We ran AM05 on RbCo2As2 (I4/mmm) and found that its density of states within about 0.2 eV of the Fermi level is 0.518 states/eV per atom.
We ran HSE06@PBE on Ca4Cl5F3 (#215) and found that its computed smallest direct gap is 6.498 eV.